DFT results

Compound, Symmetry, Case, Theory, E_f [eV]
Pb4CdSTe4, Cm, "neutral Cd-on-Pb antisite (site 1 of 4), 30-atom cell, from the pure elements", PET-MAD-S 1.6 (machine-learned potential), 0.29